PBEsol ΔSCF on r²SCAN+rVV10 geometries predicts that a Hf atom (in C4H12HfN2; bonded to 2 N, and to 3 O of the surface) of the adsorbed product of the step Hf(NMe2)3* → Hf(NMe2)2* + NMe2* (earlier: Hf(NMe2)4 dissociates at its bond to NMe2) on HfO2(-111) (monoclinic, clean surface) (adsorption density 0.76 nm⁻²) (remark: its lab check passed, but had no case like this; the product may have lower forms; less sure for a transition metal in a compound) has an E_B(Hf 4f7/2) − E_B(substrate Hf 4f7/2) of -0.70 eV. r²SCAN on r²SCAN+rVV10 geometries gives a surface O atom (bonded to H and Si, and to Cu of the adsorbate; level with the adsorbate-free surface's top heavy atom) beside the adsorbed product of the step O-H* + Cu(dmap)2 → O-Cu(dmap)* + Hdmap (dmap = 1-dimethylamino-2-propoxo) on α-cristobalite SiO2(101) with 4.9 single silanols per nm² (coverage 0.61 per nm²) (remark: the product may have lower forms) an O Bader charge (ground state) of -1.47 e and an O Bader charge (core-hole state, incl. hole charge) of -0.88 e.